According to r2SCAN+rVV10, the band of the bend of OH bonded to two Hf (the 2nd highest in wavenumber of 5 such; one mode per cell) at the reacting site after the step O-H* + HfCl4 → O-HfCl3* + HCl on hydroxylated m-HfO2(-111) with 2.3 terminal and 2.3 bridging OH groups per nm² (A_cell = 1.3 nm²) (remark: not checked against measurements; the product may have lower forms) has an IR intensity per cell from the dynamic dipole normal to the surface of 18 km/mol.
According to PBEsol, the band of the bend of CH bonded to three Si (2 modes per cell) at the reacting site before the step H* + H* → H2(g) (at an atom of a step's edge and the lower terrace's nearest (C-H and Si-H); with very narrow terraces) on bilayer-stepped 4H-SiC(0001) surface covered with adsorbed hydrogen (A_cell = 2.6 nm²) (remark: not checked against measurements; rough, from few k-points) has an IR intensity per cell summed over both in-plane directions of 260 km/mol.
At the r2SCAN+rVV10 level, the band of the scissor of NH2 bonded to Si (4 modes per cell) at the reacting site before the step N-H* + HfCl4 → N-HfCl3* + HCl on silicon (100)-(2×1) surface with one NH2 group and one hydrogen atom per dimer and the groups lined up on one side of the row (A_cell = 1.2 nm²) (remark: not checked against measurements; this method's intensities are noisy on Si and Ge, and weak ones by twofold or more) shows an IR intensity per cell from the dynamic dipole normal to the surface of 42 km/mol.
According to r2SCAN+rVV10, the band of the bend of OH bonded to two Al (the highest in wavenumber of 3 such; 8 modes per cell) at the reacting site before the step O-H* + MoOCl4 → O-MoOCl3* + HCl on hydroxylated α-Al2O3(0001) with a bridging OH density of 15.3 nm⁻² (A_cell = 1.4 nm²) (remark: not checked against measurements; less sure, as it couples to atoms that were held) has an IR intensity per cell from the dynamic dipole normal to the surface of 58 km/mol.
According to rev-vdW-DF2, the band of the antisymmetric Si-C stretch of CH3 bonded to Si (mixed with the rock of CH3 bonded to Si; skeletal bend at Si bonded to two C, N and O; one mode per cell) at the reacting site after the step O-H* + SiMe2(NMe2)2 → O-SiMe2(NMe2)* + HNMe2 on α-cristobalite SiO2(101) with a single-silanol density of 4.9 nm⁻² (A_cell = 1.6 nm²) (remark: not checked against measurements; the product may have lower forms) has an IR intensity per cell from the dynamic dipole normal to the surface of 7.3 km/mol.
According to PBEsol, the band of the antisymmetric Si-H stretch of SiH3 bonded to Ge (4 modes per cell) at the reacting site after the step Si2H6(g) → SiH3* + SiH3* (at the two atoms of one dimer (bare Ge and bare Ge)) on otherwise H-terminated Ge(001)-2×1 (A_cell = 2.6 nm²) (remark: not checked against measurements; the product may have lower forms; rough, from few k-points) has an IR intensity per cell summed over both in-plane directions of 330 km/mol.
According to r2SCAN+rVV10, the band of the up-and-down vibration of H bonded to three Ru (one mode per cell) at the reacting site after the step N2H4 → NHNH2* + H* (N2H4 dissociates at a bond to H) on bare Ru(0001) (1.0 nm² cell) (remark: not checked against measurements; the product may have lower forms) has an IR intensity per cell from the dynamic dipole normal to the surface of 0.0 km/mol.
At the r2SCAN+rVV10 level, the band of the rock of CH3 bonded to N (mixed with the Hf-N stretch of N bonded to two C and Hf; the 4th highest in wavenumber of 4 such; one mode per cell) at the reacting site after the step N-H* + HfCp(NMe2)3 → N-Hf(C5H5)(NMe2)2* + HNMe2 on β-Si3N4(0001) with 6.0 NH2/nm² and 6.0 NH/nm² (A_cell = 1.5 nm²) (remark: not checked against measurements; the product may have lower forms; less sure, as it couples to atoms that were held) shows an IR intensity per cell from the dynamic dipole normal to the surface of 4.4 km/mol.